Calculated properties

Calculations on tetragonal NiTbBC (P4/nmm) with DFT-r2SCAN yield a product of resistivity and electron mean free path along the least favourable axis of 26.3 ×10⁻¹⁶ Ω m². Calculations on tetragonal Ga<sub>2</sub>Rh<sub>3</sub>Mg (P4/mmm) with DFT-r2SCAN yield a shortest Rh–Ga bond length of 2.55 Å and a shortest Mg–Rh bond length of 2.70 Å. With r2SCAN+rVV10, we obtain for Cs3Bi3NpSe8 (R-3m) an in-plane (ab) hole effective mass of 0.72 m_e and a c-axis hole effective mass of 2.2 m_e. Calculations on trigonal MoWSeS<sub>3</sub> (P3m1) with r2SCAN+rVV10 shifted to the HSE06 gap yield a calculated absorption edge offset above E<sub>g</sub> of 0.87 eV, an optical absorption edge at 10 μm⁻¹ (direct transitions only) of 2.19 eV and a photovoltaic efficiency limit of a 0.5 μm film from direct optical transitions of 12.1 %. Calculations on La4As2PS (P2/m) with r2SCAN+rVV10 yield a L* (CIELAB colour) of 62, a CIELAB a* of 1, a b* (CIELAB color) of 1 and a CIELAB chroma of 1. With DFT-r2SCAN, we obtain for Sc3AlSi2 (Immm) an absorptive part of the interband relative permittivity at 3 eV of 14 and an absorptive part of the interband relative permittivity at 5 eV of 11. With DFT-r2SCAN, we obtain for hexagonal IrNi<sub>3</sub>Co<sub>3</sub> (P6<sub>3</sub>/m) a magnitude of m<sub>s</sub>(Co) with SOC of 2.04 Bohr magnetons, a magnitude of m<sub>s</sub>(Ni) with SOC of 0.84 Bohr magnetons, a magnitude of m<sub>s</sub>(Ir) with SOC of 0.73 Bohr magnetons and a total m<sub>s</sub> (with SOC) of 8.76 μB per formula unit. Calculations on monoclinic SnTh<sub>2</sub>Cs<sub>2</sub>Te<sub>6</sub> (C2/m) with r2SCAN+rVV10 yield a number of 5p electrons per cesium atom in filled states of 6.0, a mean energy of the filled cesium 5p states measured from the valence band edge of -8.62 eV, a number of 6d electrons per thorium atom in filled states of 2.4, a number of 5f electrons per thorium atom in filled states of 0.6, a mean energy of the filled thorium 5f states measured from the valence band edge of -1.03 eV and a number of 5s electrons per tin atom in filled states of 1.9. Calculations on SrAu2GaGe (P4/nmm) with DFT-r2SCAN yield an unsigned quadrupole coupling constant (QCC) of Ga of 8.73 MHz, a highest-frequency Ga NQR line of 4.36 MHz, an electric field gradient V<sub>zz</sub> at Ge of 2.37 ×10²¹ V/m², a Ge-site field-gradient asymmetry parameter of 0.00, an unsigned quadrupole coupling constant (QCC) of Ge of 11.2 MHz and a highest-frequency Ge NQR line of 1.87 MHz. With DFT-r2SCAN, we obtain for tetragonal GaRu<sub>5</sub>Nb<sub>2</sub>Si<sub>2</sub> (P4/mbm) an average Bader volume of Nb of 14.0 Å³, an average Bader volume of Ru of 17.3 Å³, an average Bader volume of Ga of 11.6 Å³ and an average Bader volume of Si of 8.6 Å³. Calculations on tetragonal SrBaGe (P4/nmm) with DFT-r2SCAN yield a calculated E<sub>g</sub> of 0.10 eV. Calculations on HfCo6Si4 (P-6m2) with DFT-r2SCAN yield a Hf 5d partial density of states at the Fermi level per eV per Hf atom of 0.31, a Co 3d partial density of states at the Fermi level per eV per Co atom of 0.54 and a Si 3p partial density of states at the Fermi level per eV per Si atom of 0.12.